- 2H-WSe2 (P63/mmc), Re on W's site, net spin 1 μB at charge 0 and 0 μB at charge -1: DD-r²SCAN (remark: such values missed their lab check) vertical photoionization energy for electron emission from charge state -1 0.23 eV, vertical transition energy for radiative hole capture, initial charge state -1 1.22 eV
- the reaction MoBr4(g) + 10/3 SiH3N(CH3)2(g) → MoSi2(s) + 4/3 SiHBr3(g) + 10/3 CH3NCH2(g) + 6 H2(g): CCSD(T) with measured sublimation enthalpies and rev-vdW-DF2's formation energy of the solid enthalpy change of the reaction at 298 K -0.61 eV
- amorphous GeO2, reaction Ge-O + HCl → Ge-Cl + H-O of one molecule with one Ge-O bond, at one 1.75 Å bond picked for a low transition state, with the attacked Ge bonded to 4 O, and the leaving O to 2 Ge at an angle of 119° to the bond, before the molecule comes: r²SCAN+rVV10 (remark: a learned potential made the glass) Bader charge on the attacked Ge atom 2.51 e, QTAIM charge of the leaving O atom -1.24 e
- germanium on the gallium site near the interface of a-Al2O3 on a-InGa3Zn2O8, 4-coordinated site (all O) in amorphous InGa3Zn2O8, 0.6 Å away from interface 1: hybrid DFT (HSE06) (remark: one site in one model) net spin polarization N↑ − N↓ in charge state +1 0.00 μB, distance from the Ge atom to its nearest bonded neighbor, O, in the +1 charge state 1.745 angstrom, intrinsic atomic orbital charge, Ge atom, q = +1 1.59 e